First-principles data

Task: estimate the GGA-PBEsol result for elpasolite ScNaCs2F6 in Fm-3m.
Answer: average volume per atom 17.0 Å3/atom